HSE predicts that the •Si≡Si3 defect near the HfSiO₄/Si(001) interface (interface 2 (lower Si(001) face in contact with HfSiO₄), 0.6 Å into the Si) (remark: one site in one model; this method failed its lab check) has an E − Ev of Si for the vertical 0 → -1 transition of 1.19 eV, an ionic relaxation energy in charge state -1 after a vertical transition from charge state 0 of 0.33 eV, an E − Ev of Si for the vertical -1 → 0 transition of 0.39 eV, an ionic relaxation energy in charge state 0 after a vertical transition from charge state -1 of 0.47 eV and a ΔQ (0/-1) of 3.0 amu^½ Å. HSE gives interstitial H near the Si(110)/SiO₂ interface (bonded to 2 Si (charge +1) or 1 Si (charge -1), 7.7 Å into Si from interface 1) (remark: one site in one model; a metastable level; this method missed its lab check; includes rebonding) an E − Ev of Si for the vertical -1 → 0 transition of 0.33 eV, an ionic relaxation energy in charge state 0 after a vertical transition from charge state -1 of 0.28 eV and a ΔQ (0/-1) of 5.2 amu^½ Å.